Calculated properties

- triclinic SnHgAgCuS₂Se₂ in P1: LC-ωPBE (remark: doubtful: it includes the strain energy of another functional's geometry) ΔE_mix vs. P1 Cu₂HgSnS₂Se₂ and P1 Ag₂HgSnS₂Se₂ 8.548 meV/atom
- tetragonal ordered Li₂S₀.₅Se₀.₅ in P4/mmm, (101) slab, 10.0 Å film: vdW-DF2 electron affinity (EA) 1.9 eV
- BaAu2GaSi in Cmme, Ni substituting for Au (4-fold site), 1 in 12: DFT (r2SCAN) lattice parameter a 6.438 Å, lattice parameter b 6.429 Å, lattice constant c 10.46 Å, average of the 4 shortest interatomic distances from the doping site 2.393 Å, atomic volume change ΔΩ/Ω_0 -1.293 %
- Li2NbO3 in C2/m, (010) surface, 8.8 Å film: BEEF-vdW electron affinity (EA) 3.2 eV
- Bi3SbSe6 in P21/m, (010) surface, 8.2 Å film: DFT (PBEsol) surface energy per unit area 0.3 J m⁻²
- hexagonal CuSrP in P6̄m2: DFT (PBEsol) V/N 20 Å3/atom
- Ta7Mo in P2/m, neutral Mo-on-Ta antisite (site 2 of 4), 32-atom cell: DFT (PBEsol) N(E) within ~0.4 eV of E_F 1.172 states/eV per atom
- Zn2Ge2P3Sb in C2: hybrid DFT (HSE06) mean interatomic distance between germanium and its 4 nearest neighbouring atoms 2.414 Å
- MgSc5Se6 in C2/m, (010) surface, 5.7 Å film: GAM (remark: doubtful: it includes the strain energy of another functional's geometry) surface energy per unit area 0.7 J m⁻²
- hexagonal CeBaN₂ in P6₃/mmc, (112̄0) slab, 3.6 Å film: DFT (r2SCAN) surface energy per unit area 0.6 J m⁻²
- rhombohedral AgPdPt₂Sc₄ in R3̄m, neutral Sc antisite on the Ag site, 32-atom cell: hybrid DFT (HSE06) N(E) within ~0.4 eV of E_F 0.569 states/eV per atom
- tetragonal CdAs₂ (cadmium diarsenide) in I4₁22, Ru-for-Cd substitution, 1 in 8: hybrid DFT (HSE06) calculated widest band gap in the vicinity of the Fermi level 0.609 eV, calculated gap between the highest occupied and lowest unoccupied levels 0.609 eV, total spin moment per cell 2 Bohr magnetons, max. atomic spin moment m_s 1.488 Bohr magnetons; vs measured: undoped CdAs2 (I4122): band gap = 1.0 eV (298 K)